DFT results

At the DFT (r2SCAN) level, As4CdCs2P2Zn7 (space group Fmm2) shows a ΔHf of -0.39 eV atom⁻¹.
According to rMS-RPBEl, C2Hf5Ta (space group P3m1) has a ΔHf of -0.45 eV atom⁻¹.
At the DFT (PBEsol) level, Ag2Au6Cu2Mn (space group C2/m) shows a ΔHf of -0.01 eV atom⁻¹.
At the PET-MAD-S 1.6+D3(BJ) (machine-learned potential) level, a two-dimensional structure of ClScSe (space group Pmmn) (1-layer) shows a ΔHf of -2.16 eV atom⁻¹.
At the MACE-MPA-0 (machine-learned potential) level, Ni2PtRu5 (space group Cm) shows a ΔHf of 0.13 eV atom⁻¹.
According to DFT (PBEsol), CoNi2Se4 (space group C2/m) has a ΔHf of -0.33 eV atom⁻¹.
According to DFT (PBEsol), GaIn2Sr4 (space group R-3m) has a ΔHf of -0.33 eV atom⁻¹.
According to hybrid DFT (HSE06), CGe9 (space group Cm) (remark: doubtful: it includes the strain energy of another functional's geometry) has a ΔHf of 0.23 eV atom⁻¹.
At the DFT-LDA level, KRbSn2S2O (space group C2/m) (remark: doubtful: it includes the strain energy of another functional's geometry) shows a ΔHf of -1.07 eV atom⁻¹.
At the MS1 level, CoY3 (space group Pnma) (remark: doubtful: it includes the strain energy of another functional's geometry) shows a ΔHf of -0.08 eV atom⁻¹.
According to SevenNet-0 (machine-learned potential), Te8Ti3Zr (space group R-3m) (remark: doubtful: it includes the strain energy of another functional's geometry) has a ΔHf of -0.78 eV atom⁻¹.
According to DFT (PBEsol), KLiNb2O6 (space group R3) has a ΔHf of -2.62 eV atom⁻¹.
According to DFT (PBEsol), InSe3Y (space group P21/m) has a ΔHf of -1.17 eV atom⁻¹.
According to r2SCAN-L, Ag2SbSeTe2 (space group Cmc21) (remark: doubtful: it includes the strain energy of another functional's geometry) has a ΔHf of -0.05 eV atom⁻¹.
At the PET-OMAD-S (machine-learned potential) level, Cd7Hg2S4Se6Zn (space group Cm) shows a ΔHf of -0.51 eV atom⁻¹.
At the DFT-LDA level, MoNb2Se6 (space group C2/m) (remark: doubtful: it includes the strain energy of another functional's geometry) shows a ΔHf of -0.74 eV atom⁻¹.
At the DFT (PBEsol) level, CGe7Si4Sn4 (space group Cm) shows a ΔHf of 0.20 eV atom⁻¹.
At the PET-OMat-S (machine-learned potential) level, Nb8Sn (space group I4/mmm) shows a ΔHf of -0.03 eV atom⁻¹.
At the DFT (r2SCAN) level, Fe4S3Se3 (space group R32) (remark: doubtful) shows a ΔHf of -0.28 eV atom⁻¹.
According to DFT (PBEsol), TiVS3 (space group P21/m) has a ΔHf of -1.32 eV atom⁻¹.
According to hybrid DFT (HSE06), Li3PS4 (space group I-42m) (remark: doubtful: it includes the strain energy of another functional's geometry) has a ΔHf of -1.02 eV atom⁻¹.
According to DFT (PBEsol), Co6V7 (space group R-3m) has a ΔHf of -0.22 eV atom⁻¹.
According to DFT-LDA, Rh2Pt (space group I4/mmm) (remark: doubtful: it includes the strain energy of another functional's geometry) has a ΔHf of 0.00 eV atom⁻¹.
According to DFT (r2SCAN), GeNb2Ni2Si (space group Pmc21) has a ΔHf of -0.64 eV atom⁻¹.